Computed values

| compound | case | functional | remark | result |
|---|---|---|---|---|
| reaction MoCp2Cl2* → MoCp2Cl* + Cl* on Mo(110) precovered with 24.0 B per nm² | 1.75 nm² of surface per periodic cell | harmonic transition-state theory on optB88-vdW//rev-vdW-DF2 | the same calculation in rev-vdW-DF2 missed its lab check on clean surfaces' barriers; the search may have missed a lower arrangement of the layer; may be too fast, as any rise to the separated fragments isn't counted | log10 of the forward rate constant in s⁻¹ (200 °C) 9.7; log10 of the forward rate constant in s⁻¹ (300 °C) 10.3; log10 of the forward rate constant in s⁻¹ (400 °C) 10.8; log10 of the reaction probability per collision from the gas (300 °C) 0.0 |
| (2×1)-reconstructed Si(001) slab with the remaining surface sites capped by Cl atoms | reaction SnCl2(g) → SnCl2* (addition to dangling bonds; the Sn atom bridges the two sites) at the two atoms of one dimer (bare Ge and bare Ge), calculated in a cell of 2.36 square nanometers | r2SCAN+rVV10 | one of the step's bonds has already formed | zero-point correction to the adsorption energy before reaction 0.03 eV |